First-principles data

Task: estimate the ωB97X-D3(BJ) result for the product complex of the gas-phase ligand exchange Ta(N(CH3)2)5 + Si2H6 → TaH(N(CH3)2)4 + CH3N(CH3)SiH2SiH3 (singlet spin state).
Answer: Ta–N distance (bond broken in the reaction) 2.52 Å, MBO of the Ta–N bond that breaks in the reaction 0.25, Si–H distance (bond broken in the reaction) 2.63 Å, MBO of the Si–H bond that breaks in the reaction 0.00, Ta–H separation for the bond created by the reaction 1.81 Å and Mayer bond order for the tantalum–hydrogen bond established in the course of the reaction 0.84